- V₄TiC₄ (vanadium titanium carbide) (space group I4/m, tetragonal): SG4 density of states within about 0.2 eV of the Fermi level 0.573 states/eV per atom
- CdZn₃Hg₂S₅Se (space group Cm, monoclinic), lattice fixed to that of MgZn₃Hg₂S₅Se: r2SCAN-L calculated band gap 0.73 eV
- Co2Si3 (space group P-3m1): HSEsol density of states within about 0.2 eV of the Fermi level 0.212 states/eV per atom
- GaAl₄As₅ (gallium aluminum arsenide) (space group I-4m2, tetragonal): LDA volume 22.3 Å³ per atom
- Y₂Se₃ (yttrium selenide) (space group Fddd, orthorhombic), lattice fixed to that of Y₂S₃: SOGGA11 calculated smallest direct gap 1.135 eV
- VCrNi₈ intermetallic (space group P4/m, tetragonal): MACE-MPA-0 (machine-learned potential) (remark: without LO-TO splitting) highest zone-center phonon frequency 247 cm⁻¹
- LaAuCuGa intermetallic (space group R3m, rhombohedral): WC density of states within about 0.2 eV of the Fermi level 0.716 states/eV per atom, mean Fermi velocity 3.879 10⁵ m/s
- Ti₃Ru₃C₂N₄ (space group P3m1, trigonal): PBEsol (remark: without LO-TO splitting) highest zone-center phonon frequency 709 cm⁻¹
- Y₆NiPdAg₄ intermetallic (space group C2/m, monoclinic): HSE06 calculated band gap 0.00 eV
- CsLiHfBr₄Cl₂ (space group C2, monoclinic): PBEsol (remark: doubtful) mean electron effective mass 2.53 electron masses
- CsKRb₂Mg₄P₄ (space group I4mm, tetragonal), ε_biax = -1% in the (100) plane: r2SCAN volume 26.6 Å³ per atom
- WVMo₂S₈ (tungsten vanadium molybdenum sulfide) (space group P-6m2, hexagonal): rVV10 bulk modulus 57 GPa
- Ba2HfTaO6 (space group P4/mmm): PBEsol volume 13.9 Å³ per atom
- RbFeS2 (space group C2/c): PBEsol highest zone-centre vibration of the computed cell 404.3 cm⁻¹, largest spin moment on one atom 2.495 μB [lab value: ordered moment 1.83 μB (for Fe, moment slightly tilted from chain axis)]
- cubic antiperovskite Mg₃NSb: r2SCAN highest zone-centre vibration of the computed cell 461.8 cm⁻¹
- CuNiCrS4 (space group I222): rVV10 volume 19.4 Å³ per atom